crystal	symmetry	case	theory	remark	result
Hf0.5Zr0.5O2:Zn (6.25 cat%) in the monoclinic P21/c phase with compensating V_O on 3.12% of sites	-	zero external stress, random alloy modelled by one Hf15Zr15Zn2O62 SQS	r²SCAN+rVV10	not checked against measurements	Hill bulk modulus, BH 182 GPa; shear modulus (Voigt–Reuss–Hill average) 90 GPa
diffusion of nitrogen along a Σ7 (321)[-111] symmetrical tilt grain boundary in face-centered cubic rhodium	-	-	RPBE	the same calculation in r2SCAN missed its lab check	energy of N in the substitutional position above its ground-state configuration there 0.63 eV; energy of N in the interstitial position above its ground-state configuration there 0.00 eV
monoclinic hafnium dioxide	-	N_i, total magnetization (μB): 1 for q = +2, 0 for q = +1	HSE06	such values missed their lab check	free-to-bound emission linewidth at 0 K (electron capture in charge state +2) 0.46 eV
anatase phase of TiO2	-	(112) film, +1% epitaxial strain, C2/c phase, ideal anatase axes, a ≤ b, monodomain, at constant strain and T = 0 K	LDA	the same calculation in r2SCAN+rVV10 missed its lab check	orientationally averaged static dielectric constant 46.2; static k value in the film thickness direction 45.0; εa(0) 55.3; total (electronic + ionic) dielectric constant along b 55.3; static dielectric constant along c 28.2
gaseous Ru(allyl)I(CO)2	-	name: (allyl)dicarbonyliodoruthenium	r²SCAN-D4//ωB97X-D3(BJ)	not checked against measurements	VIE 7.87 eV; adiabatic ionization energy 7.81 eV; adiabatic electron affinity 2.11 eV
titanium diboride	P6/mmm, No. 191	dissolved W, Δμi ≤ 0 and vacancy E_f ≥ 0 as the only bounds on the rich limits, no limits from other compounds	PBEsol on r²SCAN geometries	the same calculation in r2SCAN missed its lab check; may not be converged with the cell's size; this route is in doubt	activation energy for Ti-vacancy-mediated diffusion at equilibrium under Ti-rich conditions, referenced to the most stable site 13.00 eV; equilibrium activation energy Q for diffusion via Ti vacancies in the B-rich limit, measured from its lowest-energy site 9.61 eV
In-Ga-O in the amorphous phase (In:Ga at. ratio 1:1)	-	O atom (bonded to 3 In; 3.66 Å from the defect) at an O vacancy (charge +2; the missing O was bonded to 2 In and 1 Ga; nearest metals In at 2.1 Å, In at 2.4 Å, Ga at 2.6 Å, Ga at 3.6 Å and In at 3.7 Å)	r2SCAN	such values missed their lab check; a learned potential made the glass; includes a lasting rearrangement of the glass	¹⁷O quadrupolar coupling constant C_Q 5.77 MHz; EFG tensor asymmetry 0.36
cuprite (dicopper oxide)	-	interstitial Li diffusion, path: the lowest for long-range travel, charge +1	DD-r²SCAN	not checked against measurements	activation barrier for hopping 0.03 eV; pressure derivative of the migration barrier, dE_m/dP 2.0 Å³; strain derivative of the migration barrier for biaxial strain in the (001) plane (tensile positive), minimum over orientations -11 meV/%; maximum ∂Em/∂ε_biax over orientations, (001) plane, tensile strain positive 8 meV/%; minimum strain derivative of the migration barrier over orientations, uniaxial stress along [110] (tensile strain positive) -21 meV/%; upper limit over orientations of the slope of hopping barrier versus tensile strain, uniaxial loading along [110] 15 meV/%